Simulation summary

Q: What does r2SCAN meta-GGA give for cubic BiRb₃ (+1.5% [111] uniaxial strain, lateral dimensions fixed)?
A: The mean distance to the nearest neighbour is 3.903 Å, the shortest distance from Bi to its first shell of neighbours is 3.902 Å and the longest distance from Bi to its first shell of neighbours is 3.962 Å.

Task: estimate the DFT (PBEsol) result for PbSiGe2 in R3m (on the lattice of SnSiGe2).
Answer: mean distance to the nearest neighbour 2.447 Å and mean distance from the Pb site to its 4 nearest neighbours 2.622 Å